Computed values

Mo2N (fcc metal with ordered N in half of its octahedral holes)(001) / fcc Rh(111) junction, sequence from the lowest layer up, 5:15 near-coincidence of surface cells, strains within 1.9%, 4° rotation between one crystal's close-packed rows and the next's by PBEsol + Landauer transport (remark: the same calculation in r2SCAN missed its lab check on sharp joins of pure metals; an idealized interface; may not be converged) => resistance-area product 1.72 fΩ m², avg. electron reflectance as seen from the bottom Mo2N side 53.1 %, mean electron reflectivity seen from the upper Rh 82.4 %, Landauer conductance per unit area 0.3933 ×10¹⁵ S/m²